Computed values

Task: estimate the DD-RSH-CAM result for the Bi_Cd defect in ordered Mg0.75Cd0.25Te in P-43m, No. 215 (chemically ordered alloy).
Answer: lowest stable charge -1 e

Task: estimate the DD-RSH-CAM result for interstitial As in ZrSiO4 in I41/amd (remark: a lower state may be missing; a charge may not be stable; the carriers may be the host's own; this method missed its lab check).
Answer: lowest stable charge -4 e

Task: estimate the DD-RSH-CAM result for the Li_Zn defect in inverse spinel dizinc stannate in P4122, No. 91 (at the 4a Wyckoff position with 6 O nearest neighbours, average distance 2.12 Å) (remark: this method missed its lab check).
Answer: lowest stable charge -1 e

Task: estimate the DD-RSH-CAM result for the Pd_i defect in magnesium aluminum oxide spinel (remark: a further charge may be stable; a lower state may be missing; this method missed its lab check).
Answer: lowest stable charge -2 e

Task: estimate the r²SCAN with HSE06 band edges result for the Pt_i defect in ordered Hf0.5Zr0.5O2 in Cmmm, No. 65 (remark: a further charge may be stable; a lower state may be missing; the carriers may be the host's own; a charge may not be stable).
Answer: lowest stable charge -4 e

Q: What does DD-RSH-CAM give for the Fe_i defect in Y3Al5O12 garnet (remark: a lower state may be missing; a further charge may be stable; this method missed its lab check)?
A: The lowest stable charge is -1 e.

Task: estimate the HSE06 hybrid DFT result for the Pd_i defect in wurtzite cadmium(II) sulfide in P63mc, No. 186 (remark: a lower state may be missing; a further charge may be stable; this method missed its lab check).
Answer: lowest stable charge 0.00 e

Task: estimate the HSE06 hybrid DFT result for B on Se's site in orthorhombic Sb2Se3 in Pnma (on the 4c site with 5 Sb neighbours at a mean 3.00 Å) (remark: a further charge may be stable).
Answer: lowest stable charge -3 e

Q: What does r²SCAN+rVV10 with HSE06 band edges give for the Rh_Ga defect in gallium(III) antimonide (GaSb)?
A: The lowest stable charge is -1 e.

Q: What does HSE06 hybrid DFT give for the Ru_i defect in ordered In0.25Al0.75As in P-43m, No. 215 (chemically ordered alloy) (remark: a lower state may be missing; a charge may not be stable; this method missed its lab check)?
A: The lowest stable charge is -2 e.

Task: estimate the DD-RSH-CAM result for the Pt_i defect in cubic boron monophosphide (remark: a lower state may be missing; a further charge may be stable; this method missed its lab check).
Answer: lowest stable charge 0.00 e

Task: estimate the DD-RSH-CAM result for the Mn_Ba defect in tetragonal barium titanium oxide (remark: the perfect host is probably unstable at 0 K; this method missed its lab check).
Answer: lowest stable charge -1 e

Q: What does DD-RSH-CAM give for the Ru_i defect in ordered In0.5Al0.5P in P-4m2, No. 115 (remark: a lower state may be missing; a charge may not be stable; a further charge may be stable; this method missed its lab check)?
A: The lowest stable charge is -2 e.

Q: What does HSE06 hybrid DFT give for Ir on Ga's site in GaAl3P4 in P-43m (an ordered alloy)?
A: The lowest stable charge is -1 e.

Q: What does HSE06 hybrid DFT give for Rh on Ga's site in Ga7AlAs8 in F-43m (an ordered alloy, on the 4a site with 4 As neighbours at a mean 2.46 Å) (remark: a charge may not be stable)?
A: The lowest stable charge is -2 e.

Q: What does r²SCAN with HSE06 band edges give for the Nb_Al defect in ordered Ga0.125Al0.875N in Cm, No. 8 (ordered alloy, Wyckoff position 4b, coordinated by 4 N at an average distance of 1.89 Å) (remark: a charge may not be stable)?
A: The lowest stable charge is -1 e.